## monoclinic TaHf$_2$Se$_3$Te$_3$ (Cm, no. 8), neutral point defect Ta$_{\mathrm{Hf}}$ (next to 2 Se and 4 Te), 27-atom cell
MGGAC results
DOS within ~0.4 eV of E$_F$: 0.355 states/eV per atom

## Hf4CuGaC2 (P-6m2), Zn substituting for Cu, 1 in 4
DFT (PBEsol) results
DOS within ~0.4 eV of E$_F$: 0.496 states/eV per atom

## eta2-CuAl
r2SCAN meta-GGA results
DOS within ~0.4 eV of E$_F$: 0.196 states/eV per atom

## rhombohedral GaMn (R$\bar{3}$m, no. 166), point defect Ti$_{\mathrm{Mn}}$ (site 1 of 3), 1 in 13
r2SCAN meta-GGA results
remark: doubtful
DOS within ~0.4 eV of E$_F$: 0.581 states/eV per atom
DOS spin polarization near E$_F$: -44.30 %
M$_{tot}$ per cell: 36.6 μ_B
largest atomic spin magnetic moment: 3.371 μ_B

## cubic copper (Cu) (Fm$\bar{3}$m, no. 225), point defect Cr$_{\mathrm{Cu}}$, 1 in 27
DFT (PBEsol) results
DOS within ~0.4 eV of E$_F$: 0.325 states/eV per atom
M$_{tot}$ per cell: 3.837 μ_B
largest atomic spin magnetic moment: 3.089 μ_B

## tetragonal RhIr$_4$Mo$_5$ (P4/mmm, no. 123), point defect W$_{\mathrm{Mo}}$ (site 2 of 3), 20% W
r2SCAN+SOC results
DOS within ~0.4 eV of E$_F$: 0.559 states/eV per atom

## Zr2N2Te (P63/mmc), As substituting for Te, 1 in 6
HSEsol results
DOS within ~0.4 eV of E$_F$: 0.084 states/eV per atom

## cubic AuBaGe (P2$_1$3, no. 198), point defect Cd$_{\mathrm{Au}}$, 1 in 8
SOGGA results
DOS within ~0.4 eV of E$_F$: 0.485 states/eV per atom

## rhombohedral Fe$_8$Ti$_3$Sc (R3m, no. 160), point defect Al$_{\mathrm{Fe}}$ (site 1 of 4), 1 in 24
r2SCAN meta-GGA results
remark: doubtful
DOS within ~0.4 eV of E$_F$: 0.582 states/eV per atom
DOS spin polarization near E$_F$: -12.35 %
M$_{tot}$ per cell: 37.7 μ_B
largest atomic spin magnetic moment: 2.534 μ_B

## NbWMo2Te8 (P-6m2)
DFT-LDA results
DOS within ~0.4 eV of E$_F$: 0.315 states/eV per atom

## tetragonal Sn$_4$Ir (P4/nbm, no. 125)
rev-vdW-DF2 results
DOS within ~0.4 eV of E$_F$: 0.369 states/eV per atom

## NiAs-type CuSn, point defect Pd$_{\mathrm{Sn}}$, 6.25% Pd
r2SCAN meta-GGA results
DOS within ~0.4 eV of E$_F$: 0.335 states/eV per atom

## hexagonal Sn$_2$GeSi (P6$_3$mc, no. 186)
revTPSS results
DOS within ~0.4 eV of E$_F$: 0.222 states/eV per atom

## trigonal Ag$_2$TiF$_8$ (P$\bar{3}$m1, no. 164)
mBEEF results
DOS within ~0.4 eV of E$_F$: 0.132 states/eV per atom

## hexagonal Nb$_3$Ta$_2$HfN$_6$ (P$\bar{6}$m2, no. 187), neutral point defect N$_{\mathrm{i}}$, 48-atom cell
HSE06 hybrid DFT results
DOS within ~0.4 eV of E$_F$: 0.158 states/eV per atom

## tetragonal PtNb$_2$Ti (P4$_2$/mmc, no. 131), point defect Sc$_{\mathrm{Ti}}$, 1 in 8
GAM results
DOS within ~0.4 eV of E$_F$: 0.953 states/eV per atom